monoclinic SiGe3C4 [Cm, #8] / HSE06 / energy of mixing from SiC and GeC in the P63mc structure: 9.603 meV/atom
(10-10)-oriented trigonal In2AgNi2 surface [P-3m1, #164], 11.2-Å-thick slab / HISS (remark: doubtful: it includes the strain energy of another functional's geometry) / surface energy: 1.3 J/m²
rhombohedral Tl2ScKI6 [R3, #146], neutral Tl vacancy defect (site 1 of 2), 30-site supercell / PBEsol (remark: doubtful: the moment doesn't fit the electron count, so bands are partly filled on this k-mesh) / net spin moment of the cell: 0.556 μB / largest spin moment on one atom: 0.084 μB
(10-10)-oriented trigonal Cu4Ca2SiGe surface [P-3m1, #164], 10.6-Å-thick slab / r2SCAN-L / work function: 3.5 eV